Calculations on the gas-phase ion-pair formation e⁻ + GaMe2(OAc) → GaMe(OAc)⁺ + CH3⁻ + e⁻ with r2SCAN-D4//ωB97X-D3(BJ) (remark: not checked against measurements) yield a thermochemical threshold Eth(0 K) of 9.64 eV.
Calculations on the Br⁻ + MoCl3Br⁺ ion-pair channel of gas-phase MoCl3Br2 under electron impact with ωB97M-V//ωB97X-D3(BJ) (remark: not checked against measurements) yield a thermochemical threshold Eth(0 K) of 6.63 eV.
Calculations on the gas-phase dissociative electron attachment e⁻ + SiCpH → SiCp⁻ (rearranged) + H with r2SCAN-D4//ωB97X-D3(BJ) (remark: not checked against measurements; a ground state's spin is unsure) yield a thermochemical threshold Eth(0 K) of 2.36 eV.
Calculations on I-atom loss on electron ionization of gaseous CClI2 (products: CClI⁺ + I + 2 e⁻) with B2GP-PLYP-D3(BJ)//ωB97X-D3(BJ) (remark: not checked against measurements) yield a thermochemical threshold Eth(0 K) of 10.31 eV.
With B2GP-PLYP-D3(BJ)//ωB97X-D3(BJ), we obtain for the gas-phase dissociative ionization e⁻ + RhClBr → RhBr⁺ + Cl + 2 e⁻ (remark: not checked against measurements) a thermochemical threshold Eth(0 K) of 11.64 eV.
With ωB97M-V//ωB97X-D3(BJ), we obtain for the gas-phase dissociative ionization e⁻ + HfI(NMe2)2 → HfI(NMe2) + NMe2⁺ + 2 e⁻ (remark: not checked against measurements; a ground state's spin is unsure; the ion is taken intact, though it has a lower isomer) a thermochemical threshold Eth(0 K) of 12.72 eV.
Calculations on the gas-phase dissociative electron attachment e⁻ + TaCl4(NMe2) → TaCl3(NMe2) + Cl⁻ with r2SCAN-D4//ωB97X-D3(BJ) (remark: not checked against measurements) yield a thermochemical threshold Eth(0 K) of 0.33 eV.
Calculations on the process e⁻ + SiH2(OH)2 → SiH2(OH) + OH⁻ (dissociative attachment, gas phase) with CCSD(T)//ωB97X-D3(BJ) (remark: not checked against measurements) yield a thermochemical threshold Eth(0 K) of 3.85 eV.
With ωB97M-V//ωB97X-D3(BJ), we obtain for the PdO⁻ + Br dissociation channel of electron attachment to an isolated PdOBr molecule (remark: not checked against measurements) a thermochemical threshold Eth(0 K) of 0.86 eV.
With ωB97M-V//ωB97X-D3(BJ), we obtain for the gas-phase ion-pair formation e⁻ + GeH2(OMe)2 → GeH2(OMe)⁻ + OCH3⁺ (rearranged) + e⁻ (remark: not checked against measurements) a thermochemical threshold Eth(0 K) of 9.13 eV.
Calculations on gas-phase ion-pair production with cation rearrangement (e⁻ + C4F10 → CF3CFCF2CF3⁺ + F⁻ + e⁻) (parent molecule: decafluorobutane) with B2GP-PLYP-D3(BJ)//ωB97X-D3(BJ) (remark: not checked against measurements) yield a thermochemical threshold Eth(0 K) of 10.93 eV.
Calculations on the gas-phase ion-pair formation e⁻ + MoCp(CO) → Mo(CO)⁺ + Cp⁻ + e⁻ with CCSD(T)//ωB97X-D3(BJ) (remark: not checked against measurements; some of this molecule's thresholds have a large triples correction; a ground state's spin is unsure) yield a thermochemical threshold Eth(0 K) of 8.80 eV.